Sn7GeO16(010) surface [#71], terminated by 4 O, with Sn7GeO8 beneath by DFT (r2SCAN) => surface energy 1.30 J/m²
BiCrO4F(001) surface [#12], O-terminated, with CrO beneath by DFT (r2SCAN) => surface energy 0.32 J/m²
La2Te(101) surface [#139], terminated by a half layer of La, with La and Te beneath by r2SCAN+rVV10 => surface energy 1.00 J/m²
NbPd6Au(101) surface [#123], terminated by a half layer of PdAu, with 2 Pd beneath by DFT (r2SCAN) => surface energy 1.93 J/m²
PbSnTe2 [R-3m], (0001) surface, ending in half a plane of Sn over Te by r2SCAN+rVV10 => surface energy 0.42 J/m²
VS [Cmcm], (100) surface, ending in S over V by DFT (r2SCAN) => surface energy 1.31 J/m²
Pb2(SO4)F2 [C2/c], (001) surface, ending in Pb over O by DFT (r2SCAN) => surface energy 0.32 J/m²
Ca2FeGaO5(001) surface [#62], terminated by 2 O, with O beneath by r2SCAN+U => surface energy 1.26 J/m²
BaSc4Si5O17(001) surface [#11], terminated by 2 O, with Ba (out of BaO2), 2 O, 2 Si, Sc2O2, 2 O, 2 O (out of BaO2) and Si beneath by DFT (r2SCAN) => surface energy 1.10 J/m²
Rb3BP2(001) surface [#15], Rb-terminated, with P beneath by r2SCAN+rVV10 => surface energy 0.34 J/m²
Sc2ZrO [P63/mmc], (0001) surface, ending in half a plane of O over Sc by DFT (r2SCAN) => surface energy 1.47 J/m²
MnSnVF6(10-10) surface [#163], terminated by a half layer of Sn2F4, with MnV beneath by r2SCAN+U => surface energy 0.47 J/m²
Cs2YbCl4(110) surface [#139], terminated by a half layer of Cl, with Cs2YbCl2 beneath by r2SCAN+rVV10 => surface energy 0.43 J/m²
UPdSn(0001) surface [#194], terminated by a half layer of U, with PdSn beneath by DFT (r2SCAN) => surface energy 1.15 J/m²
Sr2CaSn5(110) surface [#63], Sn-terminated, with Sn and 2 Sr beneath by DFT (r2SCAN) => surface energy 0.51 J/m²
Si2ON2 [Cmc21], (010) surface, ending in 2 N over 2 Si by DFT (r2SCAN) => surface energy 2.27 J/m²
Nb5GaSb2(101) surface [#140], Nb-terminated, with Sb beneath by DFT (r2SCAN) => surface energy 1.70 J/m²
ErFe2Si2 [I4/mmm], (103) surface, ending in Fe over Si by DFT (r2SCAN) => surface energy 1.68 J/m²
BaRu2Ge2 [Fddd], (001) surface, ending in half a plane of Ru over BaGe2 by DFT (r2SCAN) => surface energy 1.73 J/m²
SrCu2O4(110) surface [#88], terminated by a half layer of Sr, with O beneath by DFT (r2SCAN) => surface energy 1.38 J/m²
AgSiF5(11-1) surface [#15], Ag-terminated, with F beneath by DFT (r2SCAN) => surface energy 0.22 J/m²
Ti5C4O(0001) surface [#166], terminated by a half layer of O, with Ti beneath by DFT (r2SCAN) => surface energy 1.57 J/m²
CoC4N6 [Pnnm], (100) surface, ending in N (out of 3 N) over half a plane of C, 2 N (out of 3 N) and Co by DFT (r2SCAN) => surface energy 0.17 J/m²
Hf2CuSb3(001) surface [#115], Sb-terminated, with Hf beneath by DFT (r2SCAN) => surface energy 0.70 J/m²